DFT results

Within r2SCAN ΔSCF on r2SCAN+rVV10 geometries, an F atom (in F3Sn; bonded to Sn; accepting an H bond from O; one of 3 alike) of reacted SnF4 (split into F3HOSn (with OH from the slab, on O) and F (on Al)) on hydroxyl-terminated α-Al2O3(0001) at a bridging OH coverage of 15.3 nm⁻² (coverage 0.73 × 10¹⁴ cm⁻²) (remark: not checked against measurements; other products may be lower) is found to have a F 1s binding energy shift relative to F bonded to Sn in gas-phase SnF4 of -3.55 eV, an initial-state term of ΔE_B(F 1s) relative to F attached to Sn in SnF4 gas of -2.47 eV and a F 1s BE shift due to final-state effects, referenced to F bound to Sn in SnF4 vapor of -1.08 eV.